First-principles data

tetragonal Zn₁₆Hg₇Mg₈GeS₃₂ in P4̄2m, (221) surface
functional: r²SCAN
remark: may be polar
γ_surf: 0.63 J/m²